Task: estimate the DFT-r2SCAN result for Y10Mg11In12O44 (P1).
Answer: calculated electronic band gap 2.83 eV

Q: What does r2SCAN+rVV10 give for orthorhombic TaNbW$_{2}$S$_{8}$ (#25)?
A: The E$_{form}$ is -1.05 eV atom⁻¹.

Task: estimate the DFT-r2SCAN result for monoclinic Tl$_{2}$Cu$_{2}$GeS$_{4}$ (#13).
Answer: ion-clamped dielectric constant (r²SCAN) 9.09

Task: estimate the DFT-r2SCAN result for CsCl-type LaAg(211) (#221).
Answer: work function φ 2.84 eV